rhombohedral Fr6PoO6 (No. 148) by r2SCAN+rVV10 -> volume per atom 26 Å3/atom